First-principles data

Compound; Space group; Case; Functional; Result
perovskite-type rubidium niobate; Amm2; (001) plane strained biaxially by -4.5%, remaining dimensions unchanged; PET-OMat-S (machine-learned potential); "strain energy 55.88 meV per atom; mean in-plane normal stress in the tension-positive convention -15.15 GPa"
Ga₃AlN₄; P4̄3m; (001) in-plane biaxial strain of -2%; GFN1-xTB (tight binding); "strain energy 4.819 meV per atom; mean in-plane normal stress in the tension-positive convention -3.076 GPa"
Sn₄Ge₇Si; P3m1; (0001) in-plane biaxial strain of +1.6%; GFN1-xTB (tight binding); "strain energy 4.329 meV per atom; mean in-plane normal stress in the tension-positive convention 1.584 GPa"
Sn3Ge5; Pm; -0.5% biaxial strain in the (001) plane; GFN1-xTB (tight binding); "strain energy 0.182 meV per atom; mean in-plane normal stress in the tension-positive convention 0.353 GPa"
GaAlN₂; P3m1; (101̄0) plane strained biaxially by -2.4%, remaining dimensions unchanged; DFT (PBE); "strain energy 18.75 meV per atom; mean in-plane normal stress in the tension-positive convention -11.69 GPa"
PtPdCo₂Si₄; Pm; uniaxial strain ε = -1% along [010]; MACE-MPA-0 (machine-learned potential); "strain energy 0.362 meV per atom; uniaxial stress (tension positive) -0.873 GPa"
CuPt-ordered In₂PAs; R3m; (0001) plane strained biaxially by +3%, remaining dimensions unchanged; GFN1-xTB (tight binding); "strain energy 19.53 meV per atom; mean in-plane normal stress in the tension-positive convention 3.582 GPa"
Fe2CoPtNi8; Amm2; -1.2% uniaxial strain along [001]; PET-OMat-S (machine-learned potential); "strain energy 1.286 meV per atom; uniaxial stress (tension positive) -3.103 GPa"
LaPb2TaO6; C2/m; +2.4% biaxial strain in the (001) plane; MACE-MPA-0 (machine-learned potential); "strain energy 6.868 meV per atom; mean in-plane normal stress in the tension-positive convention 2.796 GPa"
Bi₆Te₅Se; P3m1; uniaxial strain ε = +2% along [11̄00]; GFN1-xTB (tight binding); "strain energy 1.266 meV per atom; uniaxial stress (tension positive) 0.684 GPa"
trilithium bismuthide (Li₃Bi); P6₃/mmc; uniaxial strain ε = -1.6% along [0001]; PET-OMat-S (machine-learned potential); "strain energy 1.157 meV per atom; uniaxial stress (tension positive) -1.133 GPa"
ZrTi₃N₄; C2/m; uniaxial strain ε = -1.5% along [001]; GFN1-xTB (tight binding); "strain energy 1.953 meV per atom; uniaxial stress (tension positive) -4.662 GPa"